Calculated properties

| compound | space group | functional | remark | result |
|---|---|---|---|---|
| BaLaAuTe3 | Cmcm | PBEsol | - | hole mass (harmonic mean over directions) 0.286 m_e; shear modulus (Hill average) 13.77 GPa; Young's modulus (Hill average) 36.83 GPa; Poisson's ratio (Hill average) 0.337; longitudinal speed of sound in a polycrystal 2.769 km/s |
| SrCa3Au4As4 | C2/m | PBEsol | doubtful: the cell and its end members may not have kept one structure | energy of mixing from SrAuAs and CaAuAs in the P63/mmc structure 3.434 meV/atom |